{"formula": "hexagonal zinc silicon nitride", "sg": "#187", "xc": "LDA", "density of states at the Fermi energy [states/eV per atom]": 0.264, "mean magnitude of the group velocity on the Fermi surface [10⁵ m/s]": 5.606}
{"formula": "orthorhombic GaAlNP", "sg": "#25", "case": "[100] axis strained uniaxially by -0.5%", "xc": "LDA", "density of states at the Fermi energy [states/eV per atom]": 0.040}
{"formula": "monoclinic NiPtSi2", "sg": "#4", "case": "at 12 GPa", "xc": "PBE", "density of states at the Fermi energy [states/eV per atom]": 0.180}
{"formula": "hexagonal YVSe4", "sg": "#187", "xc": "optB88-vdW", "remark": "doubtful", "density of states at the Fermi energy [states/eV per atom]": 0.810}
{"formula": "Si2CGe", "sg": "R3m", "case": "-3% uniaxial strain along [0001]", "xc": "GFN1-xTB (tight binding)", "density of states at the Fermi energy [states/eV per atom]": 0.088, "strain energy Es [meV per atom]": 10.57, "applied uniaxial stress (σ > 0 for tension) [GPa]": -6.863}
{"formula": "monoclinic PtNiGeSi", "sg": "#4", "case": "+3% (100) biaxial strain", "xc": "PBEsol", "density of states at the Fermi energy [states/eV per atom]": 0.461, "strain energy Es [meV per atom]": 9.086, "mean biaxial stress (tension positive) [GPa]": 3.633}
{"formula": "cubic perovskite SrNbO3", "sg": "Pm-3m", "case": "-1.2% biaxial strain in the (001) plane", "xc": "PBE", "remark": "doubtful: the k-mesh, or the interpolation on it, may be too coarse", "density of states at the Fermi energy [states/eV per atom]": 0.249}
{"formula": "Sr2NbTiO6", "sg": "P4/mmm", "case": "at 12 GPa", "xc": "revTPSS", "density of states at the Fermi energy [states/eV per atom]": 0.189}
{"formula": "BaCaTiNbO6", "sg": "P4mm", "case": "at 5 GPa", "xc": "PBE", "density of states at the Fermi energy [states/eV per atom]": 0.210}
{"formula": "TaPtS4", "sg": "P2/m", "xc": "r2SCAN+rVV10", "density of states at the Fermi energy [states/eV per atom]": 0.653}
{"formula": "trigonal MoReS2Se2", "sg": "#156", "xc": "LDA", "density of states at the Fermi energy [states/eV per atom]": 0.535}
{"formula": "cubic ScCd3Ag4", "sg": "#229", "xc": "LDA", "density of states at the Fermi energy [states/eV per atom]": 0.514}